First-principles data

PBEsol with spin–orbit coupling + Landauer transport gives the Σ25 (534)[11-2] symmetric tilt grain boundary in bcc W (remark: the same calculation in r2SCAN missed its lab check) a RA of 1.43 fΩ m², an average probability of electron reflection of 52.9 % and a G/A (Landauer) of 0.3709 ×10¹⁵ S/m².
transition-state theory on ωB97M-V//r²SCAN+rVV10 gives the reaction O-SiHCl2* + H2O + H2O → O-SiHCl(OH)* + HCl + H2O (co-reactant's ligand exchange; following O-H* + SiHCl3 → O-SiHCl2* + HCl; the grafted Si is bonded to one O of the surface) on low-cristobalite SiO₂(101) with 4.9 single silanol groups per square nanometre (surface supercell of 1.63 nm²) (remark: r2SCAN+rVV10 missed its lab check on barriers; a higher saddle may lie on the way; the products lie above the transition state) a log10(k/s⁻¹) from the adsorbed state at 100 °C of 4.3, a log10(k/s⁻¹) from the adsorbed state at 200 °C of 5.9, a log10(k/s⁻¹) from the adsorbed state at 300 °C of 6.9 and a log10(k/s⁻¹) from the adsorbed state at 400 °C of 7.6.
RPBE on r²SCAN geometries predicts that platinum diffusing interstitially in molybdenum disilicide (MoSi₂) in I4/mmm (remark: not checked against measurements) has a barrier to migration parallel to the (001) plane of 3.11 eV and an upper bound on the barrier to 3D long-range migration, Em of 3.69 eV.
r²SCAN+rVV10 gives a slab model of the monoclinic ZrO₂ (011) surface (P21/c, free-standing, 8 cation layers) (adsorbate-free (2 × 1) surface unit cell) (remark: not checked against measurements) a layer-resolved ECoN averaged over both slab faces, cation layer 1 from the surface of 5.2, a layer-resolved ECoN averaged over both slab faces, cation layer 2 from the surface of 6.4, a layer-resolved ECoN averaged over both slab faces, cation layer 3 from the surface of 6.8 and a layer-resolved ECoN averaged over both slab faces, cation layer 4 from the surface of 6.8.
rev-vdW-DF2 predicts that an ordered monolayer of the thiol C11H25NS (R-SH → RS* + ½ H2, R = 11-aminoundecyl) on clean Cu(111) (grafting density 4.55 molecules/nm², 1 per simulation cell) (remark: without the metal adatoms that real thiolates bind) has a total number of gauche linkages in the tails of 0 per cell, an average number of bonds between adsorbate and surface, Nb of 2 per molecule and a bond length ⟨r(S_mol–Cu_surf)⟩ of 2.29 Å.
r²SCAN+rVV10 predicts that a ferroelectric o-phase (Pca21) Hf₀.₅Zr₀.₅O₂ (001) layer between two grounded Ti-terminated TiN (111) contacts (ordered alloy, 10 cation layers thick, TiN (NaCl structure) strained to the film's in-plane lattice, single-domain state, abrupt interfaces, polarization zero at cubic fluorite) (remark: not checked against measurements; the film became distorted at an interface) has a zero-field out-of-plane polarisation of the structure at the film centre, referenced to the cubic fluorite phase of 51.1 μC cm⁻², an electric displacement field at the center of the film of 50.4 μC cm⁻², an out-of-plane lattice strain in the center of the film relative to bulk under the same in-plane strain of 0.1 % and a mean out-of-plane polar cation–anion displacement δz in the bulk crystal of 0.29 Å.
B2GP-PLYP-D3(BJ)//ωB97X-D3(BJ) gives the gas-phase dissociative ionization e⁻ + SnF4(SMe2) → SnF3(SMe2) + F⁺ + 2 e⁻ (remark: not checked against measurements) a 0 K thermochemical threshold energy of 22.02 eV.
TASK on r²SCAN geometries predicts that InGaZnO4 (R3m) with Zr on 25% of the In sites (3.1×10²¹ cm⁻³) (crystal with Ga and Zn in separate layers, periodic array of neutral dopants, at the undoped r2SCAN lattice, no spin-orbit coupling) (remark: the same calculation in HSE06 missed its lab check; the Fermi level is uncertain) has a Fermi level with the valence band maximum set to zero of 4.474 eV and an absorption-edge blueshift of 1.812 eV.
r²SCAN+rVV10 gives the reaction Y-O + HF → Y-F + H-O of one molecule with one Y-O bond in amorphous phase of Y₂Si₂O₇ (typical-bond average, N = 3) (remark: this method missed its lab check on reaction energies; a learned potential made the glass; the search is unsure in glasses with a metal; many such bonds gave no path; at some sites the attacked bond doesn't fully break) a product-state energy with the free molecule plus empty glass as the zero of energy (negative = more stable) of -0.64 eV.
DFT-PBEsol predicts that wurtzite GaN alloyed with Sc at 41.7% of the cation sites ((0001) thin film, in-plane biaxial strain -2%, one Ga₂₈Sc₂₀N₄₈ quasirandom supercell, homogeneous ferroelectric switching along the path through the planar h-BN-like configuration) has a half of the polarisation reversal 2P_s along the c-axis of 122.6 μC cm⁻².
PBE0-D3(BJ) gives the gas-phase reaction GeH3(NEt2) → GeH2(NEt2) + H a Ge-H bond length to the leaving ligand in the reactant of 1.540 Å, a total bond order to the leaving ligand (Wiberg-Mayer analysis) of 0.92, a relaxed force constant (1/compliance constant) of the scissile bond of 251 N/m, a Bader charge of the leaving ligand in the reactant of -0.37 e and an electronic dissociation energy to unrelaxed fragments of 339 kJ/mol.
PBE0-D3(BJ)//ωB97X-D3(BJ) predicts that gaseous Ta(NEt)Cl3 (name: trichloro(ethylimido)tantalum) (remark: not checked against measurements) has a VIE of 9.57 eV, an adiabatic ionisation energy of 9.03 eV, an electron affinity (vertical) of 0.74 eV, an adiabatic electron affinity EA_ad of 1.09 eV and a vertical photodetachment energy of the anion of 1.71 eV.